hexagonal BiPtTb (#186) was studied in r²SCAN, where its enthalpy of formation equals -1.03 eV atom⁻¹.

Within r2SCAN+rVV10, CsNbI6 (F-43m) is found to have an enthalpy of formation of -0.82 eV atom⁻¹.